Simulation summary

compound, space group, case, theory, remark, result
BiVO4, I41/a, on the lattice of InVO4, HSE06, -, computed bandgap energy 2.69 eV
LaCu2Al3, P6/mmm, -, AM05, -, computed bandgap energy 0.00 eV
AgCu6Ge, P-6m2, -, HSE06, doubtful: it includes the strain energy of another functional's geometry, ΔEf 0.02 eV/atom
In2Ga5P3Sb4, R3m, -, PBEsol, -, cell volume per atom 26.4 A^3/atom
MgHfO3, R3c, -, PBEsol, -, ΔEf -3.21 eV/atom
Ga2Al3P2Sb3, R3m, -, PBEsol, -, ΔEf -0.21 eV/atom
Au2HgGeTe4, I-42m, +0.5% uniaxial strain along [100], PET-MAD-S 1.6 (machine-learned potential), -, strain energy 0.050 meV/atom; stress along the uniaxial loading direction (positive for tension) 0.109 GPa
ScSb2SeS3Br, Cm, -, r2SCAN+D3(BJ)-ATM, doubtful: it includes the strain energy of another functional's geometry, ΔEf -1.03 eV/atom
Ti8Hg, I4/mmm, -, PBEsol, -, cell volume per atom 16.9 A^3/atom
Ag3AsS2Te2, C2, -, HISS, -, cell volume per atom 26.6 A^3/atom
Fe2Pd, Fd-3m, -, PBEsol+DMFT, -, computed bandgap energy 0.00 eV
Li7TaO6, R3, -1.2% uniaxial strain along [0001], r2SCAN50+SOC, -, computed bandgap energy 9.46 eV
Sb3AsO4F4, P1, -, r2SCAN50, -, computed bandgap energy 7.02 eV
TiAs, P6_3/mmc, -, r2SCAN, -, ρph(300 K) in the ab plane 33.54 uOhm cm; c-axis resistivity due to electron-phonon scattering at 300 K 46.35 uOhm cm; electron-phonon coupling constant λ 0.191; average distance an electron travels between collisions at 300 K 6.680 nm
KAlSbH, R3m, +2% biaxial strain in the (0001) plane, PET-OMat-S (machine-learned potential), -, strain energy 4.771 meV/atom; mean in-plane stress σ∥ (positive = tensile) 1.391 GPa
La4CuIn3, Pmm2, -0.5% uniaxial strain along [010], r2SCAN, -, computed bandgap energy 0.00 eV